Simulation summary

* monoclinic Co3Fe2MnSi6 (C2/m): GGA-PBEsol incompressibility 243 GPa
* orthorhombic MoNb (Imma): GGA-PBEsol incompressibility 232 GPa
* tetragonal LaMg2Sr (P4/mmm): vdW-DF3-opt2 incompressibility 27 GPa
* tetragonal Cu2CaSiP (I4mm): PET-OMat-S (machine-learned potential) incompressibility 92 GPa
* In3Al4SbAs6 (Cm): GGA-PBEsol incompressibility 62 GPa
* tetragonal PtSr2H4 (I4/mmm): GGA-PBEsol incompressibility 48 GPa
* cubic Al4NbZr (F-43m): HSE incompressibility 136 GPa
* triclinic SnHf2STe4Se (P1): r2SCAN+D3(BJ) (remark: doubtful: it relaxed to a cell whose proportions differ from the given one's by over 8%) incompressibility 23 GPa
* trigonal In2TaTi3C2 (P3m1): PET-MAD-S 1.6 (machine-learned potential) incompressibility 124 GPa
* trigonal InY3Mg2 (P-3m1): MACE-MPA-0 (machine-learned potential) incompressibility 50 GPa
* trigonal Al4InBSb6 (P3m1): SevenNet-0 (machine-learned potential) incompressibility 48 GPa
* orthorhombic Au2V (Immm): HSE (remark: not the ground state; doubtful: it relaxed to a cell whose proportions differ from the given one's by over 8%) incompressibility 111 GPa
* monoclinic Co6RuFe2La3 (C2/m): GGA-PBEsol (remark: doubtful: it relaxed to a cell whose proportions differ from the given one's by over 8%) incompressibility 110 GPa
* cubic AlW (Fd-3m): r²SCAN incompressibility 216 GPa
* orthorhombic TiSi3C4 (Pmm2): GGA-PBEsol incompressibility 205 GPa
* tetragonal Al2InIr3 (P4/mmm): PET-OMat-S (machine-learned potential) incompressibility 199 GPa